Task: estimate the DFT-r2SCAN result for K2Mg2O3 [P21/c].
Answer: lattice thermal conductivity in its best direction at 300 K by the Boltzmann equation in r2SCAN 6.40 W/(m K)

Task: estimate the DFT-r2SCAN result for cristobalite-type boron phosphate [I-4].
Answer: lattice thermal conductivity in its best direction at 300 K by the Boltzmann equation in r2SCAN 54.68 W/(m K)

Q: What does DFT-r2SCAN give for barium metasilicate (BaSiO3) [P21/c]?
A: The lattice thermal conductivity in its best direction at 300 K by the Boltzmann equation in r2SCAN is 1.87 W/(m K).

Task: estimate the r²SCAN+rVV10 result for β-gallium oxyhydroxide.
Answer: lattice thermal conductivity in its best direction at 300 K by the Boltzmann equation in r2SCAN 19.03 W/(m K)

Task: estimate the DFT-r2SCAN result for Sr6MgSn(BO3)6 [R-3].
Answer: lattice thermal conductivity in its best direction at 300 K by the Boltzmann equation in r2SCAN 2.65 W/(m K)

Task: estimate the DFT-r2SCAN result for SrLaTa2O3N3 [P1].
Answer: lattice thermal conductivity in its best direction at 300 K by the Boltzmann equation in r2SCAN 2.96 W/(m K)

Task: estimate the DFT-r2SCAN result for Cu2BeSnTe4 [I-4].
Answer: lattice thermal conductivity in its best direction at 300 K by the Boltzmann equation in r2SCAN 8.71 W/(m K) and rise in the lattice thermal conductivity in r2SCAN at 300 K with one isotope of each element 2.5 %

Task: estimate the DFT-r2SCAN result for AlSnO3 [P-31m].
Answer: lattice thermal conductivity in its best direction at 300 K by the Boltzmann equation in r2SCAN 25.30 W/(m K)

Task: estimate the DFT-r2SCAN result for ordered In0.5Al0.5N [P3m1].
Answer: lattice thermal conductivity in its best direction at 300 K by the Boltzmann equation in r2SCAN 98.77 W/(m K)

Q: What does DFT-r2SCAN give for Mg4VO5 [C2/m] (temperature: 300) (remark: without scattering by spins)?
A: The lattice thermal conductivity in its best direction at 300 K by the Boltzmann equation in r2SCAN is 31.83 W/(m K), the mean lattice thermal conductivity with one isotope of each element at 300 K by the Boltzmann equation in r2SCAN is 28.82 W/(m K), the lattice thermal conductivity along a at 300 K by the Boltzmann equation in r2SCAN is 27.41 W/(m K), the lattice thermal conductivity along b at 300 K by the Boltzmann equation in r2SCAN is 31.83 W/(m K) and the lattice thermal conductivity along c at 300 K by the Boltzmann equation in r2SCAN is 21.98 W/(m K).

Q: What does DFT-r2SCAN give for K2PbO3 [P63/mcm]?
A: The lattice thermal conductivity in its best direction at 300 K by the Boltzmann equation in r2SCAN is 4.25 W/(m K).

Task: estimate the r²SCAN+rVV10 result for BeSnSb2 [I-42d].
Answer: lattice thermal conductivity in its best direction at 300 K by the Boltzmann equation in r2SCAN 20.99 W/(m K)

Task: estimate the DFT-r2SCAN result for HgInPSe [R3m].
Answer: lattice thermal conductivity in its best direction at 300 K by the Boltzmann equation in r2SCAN 2.48 W/(m K) and rise in the lattice thermal conductivity in r2SCAN at 300 K with one isotope of each element 0.34 %

Task: estimate the DFT-r2SCAN result for TiSn4O10 [P42/mnm] (temperature: 300).
Answer: lattice thermal conductivity in its best direction at 300 K by the Boltzmann equation in r2SCAN 21.64 W/(m K), mean lattice thermal conductivity with one isotope of each element at 300 K by the Boltzmann equation in r2SCAN 21.08 W/(m K), share of the heat-carrying phonons' scattering that is by four-phonon collisions at 300 K by the Boltzmann equation in r2SCAN 3.5 %, free path beyond which half of the heat is carried at 300 K by the Boltzmann equation in r2SCAN 73.3 nm, lattice thermal conductivity along a at 300 K by the Boltzmann equation in r2SCAN 19.35 W/(m K) and lattice thermal conductivity along b at 300 K by the Boltzmann equation in r2SCAN 19.35 W/(m K)

Q: What does DFT-r2SCAN give for Cu2BeSiTe4 [I-42m]?
A: The lattice thermal conductivity in its best direction at 300 K by the Boltzmann equation in r2SCAN is 14.44 W/(m K) and the rise in the lattice thermal conductivity in r2SCAN at 300 K with one isotope of each element is 3.6 %.

Task: estimate the DFT-r2SCAN result for KPt2Se3 [R-3m].
Answer: lattice thermal conductivity in its best direction at 300 K by the Boltzmann equation in r2SCAN 4.04 W/(m K)